- KMnCl3 (P2_1/m): r²SCAN (remark: not the ground state) lattice parameter a 7.387 Å, lattice constant b 5.268 Å, lattice parameter c 8.407 Å
- AlB2-type CrB2, substitutional Sn on the Cr site, dopant: Sn, 12.5%: r²SCAN mean density of states in a window of roughly ±0.4 eV centred on EF 0.319 states/eV per atom, DOS spin polarization near EF 44.32 %, total spin moment ms of the cell 14.95 μB, largest local magnetic moment (spin contribution) 2.365 μB
- CaLaZn (I4mm), (110) face, 12.7 Å thick: r2SCAN+SOC calculated E_gap 0.00 eV
- In4HgTe3 (P2/c): PBEsol mean density of states in a window of roughly ±0.4 eV centred on EF 0.378 states/eV per atom
- Sc6CoTe2 (P-62m), neutral Co interstitial, 27-atom cell, from the pure elements: LDA (remark: doubtful: it includes the strain energy of another functional's geometry) energy of formation -0.14 eV
- Y2ZrPd9 (P4/mmm): r2SCAN+SOC mean density of states in a window of roughly ±0.4 eV centred on EF 0.336 states/eV per atom
- PdCoO2 delafossite, substitutional C on the O site, 1 out of 14: PBEsol mean density of states in a window of roughly ±0.4 eV centred on EF 0.458 states/eV per atom, DOS spin polarization near EF -9.75 %, total spin moment ms of the cell 1.401 μB, largest local magnetic moment (spin contribution) 0.331 μB
- ScHfRhZn (P4mm): PET-OMat-S (machine-learned potential) G_VRH 34.62 GPa, E_Hill 93.75 GPa, second-order elastic constant C11 133.4 GPa, second-order elastic constant C12 112.1 GPa, second-order elastic constant C13 82.64 GPa, second-order elastic constant C33 143.6 GPa